First-principles data

PBE0-D3(BJ) predicts that the gas-phase reaction NbF4(NHMe) → NbF4 + NHMe (remark: not checked against measurements) has a bond dissociation enthalpy, ΔH_298 of 313.1 kJ mol⁻¹ and an entropy change of the reaction at 298 K and 1 bar of 179 J/(mol K).
DFT-HSE06 predicts that interstitial Ar in 3C-SiC (F-43m) (in the lowest form on its migration path) (remark: not checked against measurements) has a relaxation volume ΔV_rel of the 0 charge state of 18.9 Å³.
r²SCAN+rVV10 gives HNMe2 adsorbed on bare MgO(100) (0.71 intact molecules per nm²) a surface preparation energy (distortion to the adsorption geometry) of 0.10 eV, an adsorbate contribution to the deformation energy of 0.01 eV, an E_int between the deformed adsorbate and surface of -0.96 eV and an adsorption energy contribution from nonlocal vdW correlation of -0.23 eV.
B3LYP-D4/C-PCM predicts that the first transition state in the aqueous cleavage of the Si-H bond of Si(OH)3-H by HF2⁻ (3 further explicit waters, etchant at 1 mol/L, associative path; at this point: Si-F forms and H transfer) has a r(Si–H_leaving) of 1.469 Å, a modulus of the imaginary frequency ωi of 126 cm-1, a length of the partially formed Si-F bond of 2.189 Å and a bond angle between the attacking and departing groups of 78 deg.
r²SCAN+rVV10//rev-vdW-DF2 gives the reaction Al(N(CH3)2)3* + Ni(tmeda)Cl2* → Al(N(CH3)2)3Cl* + Ni(tmeda)Cl* on Al/Ni-terminated NiAl(110) (tmeda: tetramethylethylenediamine) (remark: this method puts whole depositions too far uphill) a ΔE of reaction with adsorbates at infinite separation of -0.43 eV.
HSE06 (partly with r²SCAN force constants) + T-matrix and Boltzmann transport predicts that P substituting for Sn (P_Sn) in rutile stannic oxide (P42/mnm) (charge state +1, free-carrier scattering neglected, defect concentration 1 × 10²⁰ cm⁻³) (remark: the same calculation in r2SCAN missed its lab check on dopants that give free carriers; the defect's scattering is probably a little low) has a κ_lat perpendicular to c at 300 K of 31.7 W/m·K and a lattice thermal conductivity along the c axis at 300 K of 45.6 W/m·K.
DFT-HSE06 gives Ni substituting for Al (Ni_Al) in zinc-blende aluminium phosphide (F-43m) (atoms exchanged with reservoirs of the pure elements) (remark: a hybrid suits this metal reservoir poorly; not checked against measurements) a formation energy ΔEf with the Fermi level at the center of the bandgap of 1.96 eV, a ground-state defect charge for EF − EV = Eg/2 of -1 e, a formation energy at the VBM for charge state 0 of 2.33 eV and a formation energy at the VBM for charge state -1 of 3.10 eV.
optB88-vdW//rev-vdW-DF2 predicts that CH2CC* dissociation to CHCC* + H* at the (110) surface of molybdenum (remark: the same calculation in rev-vdW-DF2 missed its lab check) has a forward activation barrier from the adsorbed reactant of 0.69 eV.